Tl2SnF6 [Fm-3m] was studied in HSE, where its calculated band gap equals 5.7 eV.